| Compound | Space group | Functional | Remark | Transverse speed of sound in a polycrystal [km/s] | Elastic Debye temperature [K] |
|---|---|---|---|---|---|
| KCdSbBr3Cl3 | P1 | PET-OMAD-S (machine-learned potential) | - | 1.153 | 120.7 |
| Cu5NiCo2 | I4/mmm | EAM (force field) | - | 2.648 | 389.6 |
| W2Mn3CoGa2 | I4mm | PBEsol | - | 3.064 | 440.2 |
| Cr6MnCoSn4 | I4mm | PET-OMat-S (machine-learned potential) | - | 2.241 | 298.1 |
| Cs2Rb6TeSe3 | Fmm2 | SevenNet-0 (machine-learned potential) | - | 1.230 | 112.4 |
| Mg2Ge2As3P | C2 | PET-OMAD-S (machine-learned potential) | - | 2.563 | 296.1 |
| BaSrCaAs2 | Cmc21 | PBEsol | - | 2.045 | 212.2 |
| Fe6SnGe | P4/mmm | PBEsol | - | 2.722 | 394.7 |
| HgZn2Te3 | C2 | PBEsol | - | 1.734 | 192.3 |
| LaY2Cu3O6 | C2/m | MACE-MPA-0+D3(BJ) (machine-learned potential) | - | 2.608 | 344.6 |
| InGaSSe2 | Cc | SevenNet-0+D3(BJ) (machine-learned potential) | - | 1.716 | 194.9 |
| Sc6Ir3Cu2Ag | Immm | PET-OMat-S (machine-learned potential) | - | 2.282 | 294.1 |
| Mn4FeNi3 | Fmm2 | MEAM (force field) | - | 2.569 | 377.3 |
| Co4Mn3Fe | Im-3m | MEAM (force field) | - | 2.377 | 354.7 |
| CuAg | Pmmn | r2SCAN+SOC | - | 1.740 | 239.8 |
| La4Y4Bi3Sb | I4mm | PET-MAD-S 1.6 (machine-learned potential) | - | 1.957 | 204.7 |
| Sb2SeSTe | Cc | LDA | doubtful: it relaxed to a cell whose proportions differ from the given one's by over 8% | 1.515 | 165.2 |
| Rh4As4Se3S | Cm | PBEsol | - | 3.157 | 403.0 |
| LaAl2GaN4 | Pmm2 | PBEsol | - | 3.257 | 465.5 |
| SrTbZn2Ga2 | P-3m1 | PBEsol | - | 2.470 | 291.6 |
| Sr2PdPtAs2 | Pc | MACE-MPA-0 (machine-learned potential) | - | 1.964 | 226.9 |
| W2Mo2Si7Ge | I4mm | PET-OMat-S (machine-learned potential) | - | 4.327 | 592.2 |
| BeCd2Zn2S5 | Imm2 | PBEsol | - | 2.568 | 315.2 |
| Pb2Sn2TeS2Se | Cm | PET-OMAD-S (machine-learned potential) | - | 1.807 | 199.6 |